According to ωB97M-V//r2SCAN+rVV10, the etch step (*O)4Si + HF(g) → (*O)3SiF + *OH (HF breaking the Si-O back bond) on bare α-quartz SiO2(0001), closed by siloxane bridges (1.44 nm² cell) (remark: r2SCAN+rVV10 missed its lab check on barriers; a higher saddle may lie on the way) has a barrier height measured from the adsorbed state of 1.76 eV, an E_TS relative to the separated reactants of 1.53 eV and an energy barrier of the back reaction from an intermediate of 0.56 eV.

At the rev-vdW-DF2//r2SCAN+rVV10 level, the etch step (*N)2SiF2 + HCl(g) → (*N)SiClF2 + *NH (HCl breaking the Si-N back bond; once the site has reacted with 1 HF) on amorphous Si3N4 with 4.3 F and 4.3 NH per nm² (at the Si that starts bonded to F at 1.58, F at 1.58, N at 1.72 and N at 1.74 Å, whose 1.72 Å bond breaks, 1.16 nm² cell) (remark: r2SCAN+rVV10 missed its lab check on barriers; its edge-sharing tetrahedra may be unusually reactive; one patch of a glass that a learned potential made; one site of one small amorphous model; the surface is metastable, as it has a lower form) shows a barrier height ΔE‡ above the adsorbed pre-reaction complex of 1.03 eV, an E_TS (relative to separated reactants) of 0.72 eV and an activation energy of the reverse reaction of 0.94 eV.